First-principles data

Compound & System & Theory & Remark & Ga 2p3/2 binding energy (referenced to the vacuum level of the adsorbate-free surface, calibrated to one measured line) [eV] \\
\hline
pristine β-Ga2O3(010) & surface Ga atom (bonded to H and 3 O; level with the adsorbate-free surface's top heavy atom) beside reacted SiH(NMe2)3 (split into C4H12N2Si (on Ga and O), H (on Ga) and C2H6N (on Ga)), adsorption density 0.73 nm⁻² & HSE06 ΔSCF on r²SCAN+rVV10 geometries & its lab check passed, but had no case like this; the surface is metastable, as it has a lower form; its calibration, in a metal, may not carry over; other products may be lower & 1122.17 \\
clean GaN(10-10) slab & surface Ga atom (bonded to 3 N, and to Cl of the adsorbate; 0.1 Å below the adsorbate-free surface's top heavy atom) beside reacted AlMe2Cl (split into CH3AlCl (on Ga and N) and CH3 (on Ga)), adsorption density 1.01 nm⁻² & PBEsol ΔSCF on r²SCAN+rVV10 geometries & its lab check passed, but had no case like this; its calibration, in a metal, may not carry over; other products may be lower & 1121.96 \\